Compound & System & Functional & Largest C-Al-N angle [degrees] & Smallest C-Al-O angle [degrees] & Largest C-Al-O angle [degrees] & N-Al-O angle [degrees] \\
\hline
gaseous AlMe2(dmae)⁺ & doublet, cation of: (2-dimethylaminoethoxo)dimethylaluminium & ωB97X-D3(BJ) & 119 & 101 & 136 & 92 \\